First-principles data

isolated slab with 6 metal-atom layers built from bulk ferroelectric Pca21 Hf0.5Zr0.5O2 in the (100) orientation, polar c axis, layer-by-layer Hf/Zr ordering, 2 adsorbed NH3 per face per 26 Å² surface unit cell by HSE06 on r2SCAN+rVV10 geometries (remark: not checked against measurements; sensitive to the arrangement of H; the k-mesh can miss a band edge) => electron affinity (from the bulk band edge, polarization's negative face) -0.49 eV